First-principles data

C12H9Br2O4P (space group Pc) by r2SCAN+rVV10 -> C 2p orbital occupancy per atom 2.8, centroid of the occupied C 2p PDOS (E_VBM = 0) -4.50 eV, H 1s orbital occupancy per atom 0.7, centroid of the occupied H 1s PDOS (E_VBM = 0) -5.75 eV, P 3p orbital occupancy per atom 1.1, centroid of the occupied P 3p PDOS (E_VBM = 0) -7.10 eV
C14H11ClN2O (space group P-1) by r2SCAN+rVV10 -> N 2p orbital occupancy per atom 3.8, centroid of the occupied N 2p PDOS (E_VBM = 0) -5.22 eV, Cl 3p orbital occupancy per atom 5.1, centroid of the occupied Cl 3p PDOS (E_VBM = 0) -3.37 eV
C28H20Cl2F10P2Pt (space group P-1) by r2SCAN+rVV10 -> H 1s orbital occupancy per atom 0.7, centroid of the occupied H 1s PDOS (E_VBM = 0) -5.78 eV, Cl 3p orbital occupancy per atom 5.5, centroid of the occupied Cl 3p PDOS (E_VBM = 0) -2.00 eV, F 2p orbital occupancy per atom 5.1, centroid of the occupied F 2p PDOS (E_VBM = 0) -6.69 eV
Tb2O2Se (space group P-3m1) by r2SCAN -> Tb 5d orbital occupancy per atom 1.4, centroid of the occupied Tb 5d PDOS (E_VBM = 0) -3.45 eV, O 2p orbital occupancy per atom 4.9, centroid of the occupied O 2p PDOS (E_VBM = 0) -3.36 eV, Se 4p orbital occupancy per atom 4.7, centroid of the occupied Se 4p PDOS (E_VBM = 0) -1.81 eV